When HCOOH(a) → COOH(a) + H(a) on Ru(101̄5) precovered with 2.2 trimethylenemethane/nm² (1.35 nm² cell, tmm: trimethylenemethane) is calculated with rev-vdW-DF2 (remark: this method missed its lab check on clean surfaces' barriers; the layer has a lower arrangement that the search missed; the barrier may be too high, as the path starts above the reactants' lowest state; counts from the reactant's rearranged layer; the top may be too high, as its layer is in a higher form than the reactant's; the search may have missed a lower arrangement of the layer; the clean surface's value is doubtful), the energy of the transition state less that on the clean surface, both relative to the gas is 0.41 eV.
When the cleavage of HCOOH* into CHOH* and O* on the (111) face of rhodium predosed with 2.5 Me-amd per square nanometre (1.57 nm² cell, Me-amd: N,N'-dimethylacetamidinate) is calculated with r2SCAN+rVV10//rev-vdW-DF2 (remark: the same calculation in rev-vdW-DF2 missed its lab check on clean surfaces' barriers; the barrier may be too high, as the path starts above the reactants' lowest state; the slab's lower magnetic state isn't used; the clean surface's value is doubtful; the clean surface's cell may differ in width), the energy of the transition state less that on the clean surface, both relative to the gas is -0.13 eV.